First-principles data

formula, space group, functional, remark, result, experiment
As3 Cd1 Cs1 O6, R3, r2SCAN+D3(BJ), doubtful: it includes the strain energy of another functional's geometry, formation energy -1.35 eV atom⁻¹, -
LiCl (lithium chloride), I4/mmm, PBE0@PBE, -, calculated bandgap 7.85 eV, LiCl (phase not stated): band gap 9.4 eV (minimum gap)